Computed values

4H-SiC in P63mc, (F_i–Si_C) defect complex, 4H structure, charge state +3, at the carbon site coordinated by 4 silicon atoms at 1.89 Å | r²SCAN (remark: such values missed their lab check; the frozen core may make Si's shifts 10 to 20% too large) | initial-state Si 2p BE shift vs. pristine bulk (one atom, 4.4 Å from defect center): 2.15 eV